Calculated properties

At the optB88-vdW on rev-vdW-DF2 geometries level, an ordered monolayer of the amine C8H19N (R-NH2 → RNH2*, R = octyl) on (001) face of bare monoclinic ZrO2 (coverage 3.73 molecules nm⁻², 1 per surface cell) (remark: this kind of calculation missed its lab check; such changes were mostly too negative; the surface may rebuild to a lower form) shows a work function shift ΔΦ on coating (vacuum-level step, excluding band bending) of -2.33 eV.